Computed values

r2SCAN predicts that the (010) surface of Sr2AlGeP [P21/m] (12.7 Å film) has a theoretical band gap Eg of 0.63 eV.
HSE06 gives NiSeO3 [Pnma, no. 62] (remark: not the ground state) a theoretical band gap Eg of 4.17 eV.